DFT results

1. Ni(BF$_{4}$)F in C2/c, monoclinic: r²SCAN+U Ni-projected ⟨ω$_{ph}$⟩ 223 cm^-1, B-projected ⟨ω$_{ph}$⟩ 901 cm^-1, F-projected ⟨ω$_{ph}$⟩ 354 cm^-1
2. Cu$_{2}$WTe$_{4}$ in I$\bar{4}$2m, tetragonal: r²SCAN + spin-orbit coupling (remark: The undoped crystal's own electrons and holes change the coefficient by 10 μV/K or more up to 10¹⁸ per cm³ at 600 K and up to 10¹⁹ at 900 K, and the second set's often at heavier doping and lower temperature too. Those values hang on the gap, and on giving electrons and holes the same relaxation time. r2SCAN usually makes a gap too narrow. HSE06 gives these bands a gap of 0.95 eV) thermopower S (undoped, a direction, 300 K) 712 uV/K, thermopower S (undoped, a direction, 600 K) 395 uV/K, thermopower S (undoped, a direction, 900 K) 296 uV/K, Seebeck coefficient S$_{c}$ of the undoped material at 300 K -158 uV/K, Seebeck coefficient S$_{c}$ of the undoped material at 600 K -133 uV/K, Seebeck coefficient S$_{c}$ of the undoped material at 900 K -114 uV/K
3. Cd$_{2}$TeSe in R3m, rhombohedral: r²SCAN and r²SCAN+rVV10 highest polar LO phonon frequency 196 cm^-1 [lab value: CdSe0.5Te0.5 (alloy, wurtzite, P63mc): zone-centre LO phonon 157 cm⁻¹ (single crystal, 300 K, CdTe-like mode, average of A1 and E1, far-infrared reflectivity)]
4. Nd$_{5}$Sb$_{3}$ in P6$_{3}$/mcm, hexagonal: r²SCAN Drude plasma frequency 2.8 eV, root mean square electron velocity on the Fermi surface 0.32 ×10⁶ m/s, sum of the spin-up and spin-down DOS at the Fermi energy 0.88 per eV per atom, λ$_{e}$-ph 0.43, transport electron-phonon coupling constant 0.48, phonon energy at 50% of the integrated transport EPC strength λ$_{tr}$ 10 meV
5. LiGaS2 in Pna21: r²SCAN conduction-band Fröhlich electron–phonon coupling constant 0.897, electron polaron binding energy 44 meV, e⁻ polaron eff. mass 0.48 m0, α$_{h}$ 1.48, E$_{b}$ (hole polaron) 74 meV, m* (hole polaron) 1.4 m0
6. L12 trinickel silicide: r²SCAN phonon energy at 50% accumulation of the 77 K electrical resistivity 13 meV
7. La5GaSe8 in I-4, at 300 K: r²SCAN+rVV10 phonon frequency below which 50% of the heat is carried 38 cm^-1, phonon frequency below which 90% of the heat is carried 143 cm^-1
8. orthorhombic BeHgTe2 in Pmc21, No. 26: r²SCAN and r²SCAN+rVV10 (remark: signs depend on the cell's orientation) ionic contribution to the electro-optic coefficient r$_{33}$ -2.33 pm/V, ionic contribution to the electro-optic coefficient r$_{23}$ 2.68 pm/V, ionic contribution to the electro-optic coefficient r$_{51}$ 2.83 pm/V, ionic contribution to the electro-optic coefficient r$_{42}$ 0.59 pm/V, ionic contribution to the electro-optic coefficient r$_{13}$ 0.66 pm/V